{"compound": "Ge4Ta3Zr2", "space_group": "P21/c, no. 14", "method": "PBEsol", "remark": "without LO-TO splitting", "top zone-centre optical mode [1/cm]": 288}
{"compound": "CV3", "space_group": "Pnma, no. 62", "method": "SevenNet-0 (machine-learned potential)", "remark": "without LO-TO splitting", "top zone-centre optical mode [1/cm]": 569}